r²SCAN predicts that Ba3ZnO4 (space group R-3c, No. 167) has an electron band mass of 0.95 mₑ.

PBEsol predicts that In4NP2As (space group R3m, No. 160) (remark: without LO-TO splitting) has a top zone-centre optical mode of 488 1/cm.